Simulation summary

According to HISS, W5Mo3(10-10) surface [R32] (4.1-Å-thick slab) has a WF of 4.39 eV.
According to HISS, PdAuNiSn2(11-20) surface [P3m1] (8.7-Å-thick slab) has a WF of 4.68 eV.
According to LDA, a (100) thin film of FeNi4 (thickness ≈ 7 Å, indexed as {211} in the underlying cubic cell, Pt substituted for the outermost Ni) has a WF of 5.63 eV.
At the HISS level, CrGe(10-10) surface [P6/mmm] (18.6-Å-thick slab) (remark: doubtful) shows a WF of 4.26 eV.
According to PBEsol, Au5Ag4(1 0 0) surface [I4/mmm] (8.6-Å-thick slab) (remark: doubtful) has a WF of 4.80 eV.
At the GAM level, a (110) thin film of ScAuAg (ca. 7 Å thick, outermost silver exchanged for copper) shows a WF of 3.84 eV.
At the r2SCAN level, I substituting for Se (6-fold site) in a sheet of Bi2Se2Te (1 in 14) (remark: doubtful) shows a WF of 4.01 eV.
According to r2SCAN, Ru3B(1 1 0) surface [Cmcm] (5.3-Å-thick slab) has a WF of 4.38 eV.
According to HSEsol, Ti4Nb2CN5(1 0 0) surface [C2/m] (9.1-Å-thick slab) has a WF of 3.10 eV.
According to PBEsol, ScPdP(10-10) surface [P-62m] (11.3-Å-thick slab) has a WF of 3.01 eV.
At the r2SCAN level, a (10-10) thin film of BaSr2Au6 (t_film ≈ 7 Å, surface ∥ parent {11-20}_hex, Ag replacing the outermost Au) shows a WF of 3.47 eV.
According to PBEsol, FePtCu(1 0 0) surface [Imm2] (5.4-Å-thick slab) has a WF of 4.79 eV.